Calculated properties

When MgTa2Ni9 (space group P4/mmm) is calculated with r²SCAN, the resistivity times mean free path along worst axis is 78.1 ×10⁻¹⁶ Ω m².
When MgCu4Al3 (space group P4/mmm) is calculated with r²SCAN, the mean Bader basin volume (Mg) is 5.2 Å³, the mean Bader basin volume (Cu) is 18.6 Å³ and the mean Bader basin volume (Al) is 9.0 Å³.